* LaAg3Al(100) surface (space group I4mm, No. 107), 6.4 Å film: DFT-PBEsol work function 3.51 eV
* Bi3Te2Se2 (space group C2/m), (110) surface, 12.5 Å film: PET-OMAD-S (machine-learned potential) surface energy 0.32 J/m2
* ordered Sn0.1875Ge0.1875Si0.625 (space group Cm, No. 8), Ga(Ge) (site 1 of 3), 1 in 6: DFT (r2SCAN) lattice constant a 15.02 Å, lattice constant b 3.969 Å, lattice constant c 13.92 Å, mean distance from the doped site to its 4 nearest neighbours 2.487 Å, change in volume per atom -0.079 %
* V3Mo3Sn2 (space group R32, No. 155), Vac(V)^{0}, 32-atom cell: DFT (r2SCAN) density of states within about 0.4 eV of the Fermi level 0.659 states/eV per atom
* ordered Mg2.5Zn0.5Cu2(110) surface (space group P4/mmm, No. 123), 8.8 Å film: MACE-MPA-0 (machine-learned potential) surface energy 0.84 J/m2
* niobium monoxide (space group Pm-3m, No. 221), P(O), 8.33% P: DFT (r2SCAN) lattice constant a 4.281 Å, mean distance from the doped site to its 4 nearest neighbours 2.309 Å, change in volume per atom 4.529 %
* RbTlS (space group C2/m, No. 12), V(Tl)^{0}, 36-atom cell, from the pure elements: DFT-PBEsol (remark: doubtful: it relaxed to a cell whose proportions differ from the given one's by over 8%) defect formation energy 1.04 eV
* Mg2Cu3P (space group P63/mmc, No. 194): HISS density of states within about 0.4 eV of the Fermi level 0.145 states/eV per atom